Calculated properties

Calculations on CaLa2Ni4Ga2 (C2/m) with BEEF-vdW yield a density of states N(E) averaged over approximately EF ± 0.4 eV of 0.665 states/eV per atom.
Calculations on Li substituting for Au (site 2 of 2) in MgAu6Ag (P-6m2) (1 in 18) with BEEF-vdW yield a density of states N(E) averaged over approximately EF ± 0.4 eV of 0.284 states/eV per atom.
Calculations on Al substituting for Ni in ZrNi2Si2 (I4/mmm) (1 in 10) with vdW-DF2 yield a density of states N(E) averaged over approximately EF ± 0.4 eV of 0.475 states/eV per atom.
With MGGAC, we obtain for the point defect Ge_Sn (next to 4 Sn) in SiSn (I-4m2) (dopant: Ge, 10%) a density of states N(E) averaged over approximately EF ± 0.4 eV of 0.018 states/eV per atom.
Calculations on a neutral Se vacancy (site 1 of 3) in Ti2Mo2S5Se3 (P3m1) (36-atom cell) with HSE06+D3(BJ) yield a density of states N(E) averaged over approximately EF ± 0.4 eV of 0.133 states/eV per atom.
With GGA-PBEsol, we obtain for the point defect Al_Ge (next to 5 Ge, 2 Mo and 3 Ti) in Mo2TiGe6 (C222) (site fraction 1/24) a density of states N(E) averaged over approximately EF ± 0.4 eV of 0.409 states/eV per atom.
With HSE12s, we obtain for the point defect Cd_In (site 2 of 3) in In3B3P5As (P3m1) (site fraction 1/9) a density of states N(E) averaged over approximately EF ± 0.4 eV of 0.084 states/eV per atom.
With MS1, we obtain for the point defect Nb_Ti in InPd6Ti (P4/mmm) (site fraction 1/4) a density of states N(E) averaged over approximately EF ± 0.4 eV of 0.450 states/eV per atom.